GB diffusion of Ru in the Σ5 (310)[001] symmetric tilt GB of fcc Rh / GGA-PBEsol (remark: the same calculation in r2SCAN missed its lab check) / Ru–V pair migration energy along [001] (Rh sites): 1.05 eV / Ru–V pair migration energy along [1-30] (Rh sites): 1.18 eV / activation energy for migration of the Ru interstitial or interstitialcy along [001]: 0.35 eV